Simulation summary

Within a collision-limit estimate on PBE0-D3(BJ) with Lindemann falloff, the gas-phase reaction CH2NH → CHNH + H (remark: not checked against measurements) is found to have a log10 of an upper bound on the rate constant in s⁻¹ (300 °C, in 100 Pa of N2) of -22.1.
The reaction pyridine → C5H4N* + H* (by C-H scission) on disordered RuO2 layer on Ru(0001), with 3.8 OH per nm² (a model of ruthenium's native oxide) (1.57 nm² cell) was studied in optB88-vdW//r2SCAN+rVV10 (remark: r2SCAN+rVV10 missed its lab check on barriers; its electronic state is in doubt; one patch of a glass that a learned potential made), where its transition-state energy (relative to the separated reactants) equals 0.04 eV.
Within r2SCAN meta-GGA, an In atom (bonded to 5 O at 2.10 to 2.41 Å) in amorphous In-Ga-Zn oxide (In:Ga:Zn = 4:2:3) (defect-free, quenched sample 2) (remark: such values missed their lab check, which had only other elements; a learned potential made the glass; the sign means little, as η is near 1) is found to have a quadrupole coupling C_Q of ¹¹⁵In of 259 MHz and a field-gradient asymmetry η of 0.92.
Within RPBE, the Al adatom on fcc Al(311) (unreconstructed surface) (remark: the same calculation in r2SCAN missed its lab check; no saddle was resolved above the path's highest minimum; the saddle point is unconfirmed) is found to have a migration barrier (along [0-11]) of 0.30 eV and an activation energy of diffusion, formation plus migration (along [0-11]) of 0.49 eV.
NH2NH* → NH2* + NH* on Ru(0001) was studied in harmonic transition-state theory on optB88-vdW//rev-vdW-DF2 (remark: the same calculation in rev-vdW-DF2 missed its lab check on barriers), where its log10 of the forward rate constant in s⁻¹ (200 °C) equals 8.7, its log10 of the forward rate constant in s⁻¹ (300 °C) equals 9.6, its log10 of the forward rate constant in s⁻¹ (400 °C) equals 10.2 and its log10 of the backward rate constant in s⁻¹ (300 °C, per site at unit coverages) equals -5.6.
dissociative electron attachment to gas-phase CF3OCF=CF2 forming CF3OCFCF⁻ + F (parent molecule: perfluoro(methyl vinyl ether)) was studied in r2SCAN-D4//ωB97X-D3(BJ) (remark: not checked against measurements), where its thermochemical threshold energy at 0 K equals 2.93 eV.
Si(OH)(NH2)2(NHSiH3) + H2O2 → SiH3(NH2) + Si(OH)(NH2)2(OOH) (in water) (non-ionized species at 1 mol·L⁻¹ in pure water, solvent not modeled explicitly) was studied in PBE0-D3(BJ)/SMD//B3LYP-D4 (remark: checked against only a few measurements), where its Gibbs energy of reaction at 25 °C equals -17.9 kJ/mol.
Within r2SCAN meta-GGA, B2 IrAl (Pm-3m) (remark: not checked against measurements) is found to have an electron-phonon coupling constant λ of 0.0957, a transport electron-phonon coupling constant λ_tr of 0.0638 and a logarithmic average phonon energy ω_log of 16.1 meV.